r2SCAN+D3(BJ) run on orthorhombic C4H16Cl6N2Pt in No. 71, under an applied pressure of 2 GPa finished: atomic volume = 11.4 Å^3/atom
LDA+U run on Cs2FeBrF6 in I4/mmm, spins alternating (110) planes finished: largest single-site spin moment (m_max) = 4.200 μB, ΔE relative to the FM-initialized calculation = -0.42 meV per Fe atom
hybrid DFT (HSE06) run on hexagonal strontium manganese nitride (Sr3MnN3) in No. 176, ε_biax = -0.5% in the (0001) plane finished: total magnetic moment per atom = 0.29 Bohr magnetons per atom
DFT (r2SCAN) run on hexagonal magnesium zirconium indium carbide (MgZr4InC2) in No. 187 finished: near-Fermi-level density of states (DOS, window half-width ≈ 0.2 eV) = 0.556 states/eV per atom
HSE12s run on monoclinic strontium lutetium indium telluride (Sr2LuInTe4) in No. 10, under an applied pressure of 1 GPa (remark: doubtful: the gap is so narrow that the bands may be crossed or inverted) finished: calculated minimum direct band gap = 0.821 eV
PBEsol+U run on tetragonal barium titanium tin oxide (Ba2TiSnO6) in No. 123 finished: calculated band gap Eg = 2.51 eV
PET-MAD-S 1.6 (machine-learned potential) run on tetragonal rubidium lithium mercury telluride (RbLiHgTe2) in No. 119, with the lattice vectors of CsLiHgTe2 finished: Hill shear modulus = 8.06 GPa, aggregate Young's modulus Y (VRH) = 20.53 GPa, elastic constant C11 = 40.97 GPa, elastic constant C12 = 0.26 GPa, elastic constant C13 = 6.65 GPa, elastic constant C33 = 27.78 GPa
DFT (PBEsol) run on orthorhombic barium lead sulfide (BaPb3S4) in No. 65 finished: lowest zone-center optical phonon frequency (negative if imaginary) = -53.66 cm^-1
r2SCAN+D3(BJ) run on monoclinic C16H6Cl2N4 in No. 14 finished: unit-cell edge length a = 3.735 angstrom, b lattice parameter = 19.19 angstrom, lattice constant c = 8.973 angstrom, density ρ = 1.724 g/cc, average nearest-neighbor distance = 1.253 angstrom, lattice angle β of the conventional cell = 103.1 degrees
DFT (r2SCAN) run on WO3 in P6/mmm, on the lattice of UO3 finished: reflectance at 589 nm = 47.89 %, refractive index at 589 nm = 4.354, k (589 nm) = 2.181, refractive index at 193 nm = 1.119, k (193 nm) = 1.670; vs measured: unstrained WO3 (P21/c): refractive index = 2.3
MACE-MPA-0 (machine-learned potential) run on TiSiO4 in Cmmm finished: lowest zone-center optical phonon frequency (negative if imaginary) = 174.6 cm^-1
DFT (r2SCAN) run on monoclinic intermetallic Nb8Ni3Ru in No. 12 finished: atomic volume = 15.8 Å^3/atom
TPSS run on cubic calcium lutetium oxide (CaLu2O4) in No. 227 (remark: doubtful) finished: hole effective mass mh* harmonically averaged over directions = 1.627 m_0
BLYP run on orthorhombic titanium cobalt palladium silicide (Ti3Co2PdSi3) in No. 38 finished: calculated band gap Eg = 0.00 eV
DFT (PBEsol) run on orthorhombic CaSr2NSb in No. 74 finished: density ρ = 4.556 g/cc, average nearest-neighbor distance = 2.702 angstrom, unit-cell edge length a = 7.272 angstrom, b lattice parameter = 9.680 angstrom, lattice constant c = 7.272 angstrom, average of the 11 shortest interatomic distances from the Sb site = 3.557 angstrom
r2SCAN+D3(BJ)-ATM run on tetragonal intermetallic OsPd8 in No. 139 finished: near-Fermi-level density of states (DOS, window half-width ≈ 0.2 eV) = 1.173 states/eV per atom, spin polarisation of the electronic states near the Fermi level = 0.17 %, largest single-site spin moment (m_max) = 1.574 μB